Computed values

With r2SCAN, we obtain for a RbCaCl3(11-20) slab in R3c, rhombohedral (t_film = 11.3 Å) an EA of 1.83 eV.

With TASK, we obtain for Tl_In in InPb2I5 in Fmmm, orthorhombic (1 of 4 replaced) a calculated widest band gap in the vicinity of the Fermi level of 2.796 eV and a calculated occupied-unoccupied gap of 2.796 eV.

With PET-MAD-S 1.6 (machine-learned potential), we obtain for Te_Sb in Ga4NP2Sb in Pmm2, orthorhombic (1 of 4 replaced) a substitutional energy of -0.28 eV.

Calculations on Al8PAs3Sb4 in R3m, rhombohedral with r2SCAN yield a lattice constant a of 4.174 Å and a lattice parameter c of 82.02 Å.

Calculations on a Sc4TiN5(110) slab in I4/mmm, tetragonal (t_film = 8.8 Å) with HSE06 (remark: doubtful: it includes the strain energy of another functional's geometry) yield a surface energy γ of 1.25 J m-2.

Calculations on Ta_Cr in L12 CrPt3 (1 of 8 replaced) with r2SCAN yield a DOS near E_F (about ±0.4 eV) of 0.986 states/eV per atom, an electron spin polarization in an energy window around E_F of 47.62 % and a largest local spin magnetic moment μ_spin of 3.291 μB.

Calculations on Ni8Zn5HgGe2 in Cmmm with r2SCAN yield a mean atomic volume of 12.3 A^3/atom.

With PBEsol, we obtain for TiGa2F8 in C2/m, monoclinic a mean atomic volume of 13.5 A^3/atom.

Calculations on CuInS2 in R3m, rhombohedral with r2SCAN yield a calculated occupied-unoccupied gap of 0.000 eV.

Calculations on In5AlAsP5 in R3 with PBEsol yield an electron effective mass of 0.07 m_e.

With optB88-vdW, we obtain for Lu_Sc (site 1 of 3) in Sc5SiS5 in C2/m, monoclinic (1 of 20 replaced) (remark: doubtful: it includes the strain energy of another functional's geometry) a substitutional energy of 0.03 eV.

Calculations on Pd6AgGa2 in Fmmm, orthorhombic with SCAN+rVV10 yield a mean atomic volume of 14.7 A^3/atom.

With PET-OMAD-S (machine-learned potential), we obtain for Hf2RuSi2 in C2/m, monoclinic a compression modulus of 166 GPa.

With PBEsol, we obtain for Ca3PdAl3Ge2 in P-62m a G_VRH of 49.77 GPa, a polycrystalline Young's modulus (Hill) of 121.2 GPa, an elastic constant C11 of 121.3 GPa, an elastic constant C12 of 35.77 GPa, an elastic constant C13 of 50.04 GPa and an elastic constant C33 of 130.9 GPa.

Calculations on a PuRu(110) slab in Pm-3m, cubic (t_film = 7.0 Å) with PBEsol+SOC (remark: doubtful) yield a surface energy γ of 1.39 J m-2.

Calculations on a PdSe(101) slab in P4_2/mmc, tetragonal (t_film = 6.3 Å) with r2SCAN yield a surface energy γ of 0.52 J m-2.